{"compound": "α-alumina", "space_group": "R-3c", "system": "Zn_Al–C_O pair, lowest-energy configuration for each charge state", "method": "r²SCAN", "remark": "not checked against measurements", "relaxation volume (charge -1, Fermi level at the valence band top) [Å³]": 10.4, "relaxation volume (charge -1, Fermi level at the conduction band bottom) [Å³]": 2.5}